DFT results

## beta-Ga2O3, carbon on the oxygen site adjacent to fluorine on the oxygen site (C_O–F_O)
DFT-HSE06 results
pairing energy for Fermi level in the middle of the gap (positive = bound): -0.71 eV
pairing energy for Fermi level at the conduction band minimum (positive = bound): 1.50 eV
pairing energy for neutral pair from neutral constituents (positive = bound): 1.09 eV

## SnxHf1−xSe2 (x = 0.37) in P-3m1, #164, chemically disordered alloy
DFT-HSE06 results
theoretical band-gap energy: 0.9 eV

## Ca2MgO3 in P-3m1, #164, neutral missing calcium atom (v_Ca), Ca-rich limit
DFT-r2SCAN results
unrelaxed defect formation energy: 10.17 eV

## Ca3AlSb3 in Pnma, #62, (100)-oriented surface, terminated by Sb over Ca, from the bulk band edges
r2SCAN+rVV10 results
E_vac − E_CBM: 3.1 eV